According to HSE06@PBE, Y2GeSiO7 (space group Cm) (fixed La2GeSiO7 cell) has a calculated min. direct gap of 5.495 eV.
According to PBE, SrHfZn2 (space group P4/mmm) (ε_[001] = +1%, uniaxial) has a unit-cell edge length a of 3.465 Å, a length of lattice vector c of 7.526 Å, a mass density of 7.292 g cm⁻³, a nearest-neighbor distance averaged over all atoms of 2.987 Å, a d_min(Zn–first shell) of 2.868 Å and a distance from Zn to its farthest first-shell neighbor of 2.982 Å.